β-Si3N4(0001) surface with 6.0 NH2/nm² and 6.0 NH/nm², reaction NH2* + aniline → NHPh* + NH3 (surface group's replacement), calculated in a cell of 1.50 square nanometers; transition-state theory on rev-vdW-DF2//r2SCAN+rVV10 (remark: not checked against measurements); log_10 k(100 °C) for barrier crossing by the adsorbed reactant (k in s⁻¹): -15.7; log_10 k(200 °C) for barrier crossing by the adsorbed reactant (k in s⁻¹): -9.8; log_10 k(300 °C) for barrier crossing by the adsorbed reactant (k in s⁻¹): -5.9; log_10 k(400 °C) for barrier crossing by the adsorbed reactant (k in s⁻¹): -3.2
OH-terminated amorphous SiO2 (4.1 OH/nm²), reaction O-H* + O-Sb(NMe2)2* → (O)2Sb(NMe2)* + HNMe2 (later ligand exchange; following O-H* + Sb(NMe2)3 → O-Sb(NMe2)2* + HNMe2; the grafted Sb is bonded to one O of the surface), cell cross-section 1.45 nm² parallel to the surface; transition-state theory on rev-vdW-DF2//r2SCAN+rVV10 (remark: r2SCAN+rVV10 missed its lab check on barriers; may be largely strain; one patch of a glass that a learned potential made; the products lie above the transition state); log10[k(100 °C)/s⁻¹]: 10.7; log10[k(200 °C)/s⁻¹]: 11.0; log10[k(300 °C)/s⁻¹]: 11.2; log10[k(400 °C)/s⁻¹]: 11.4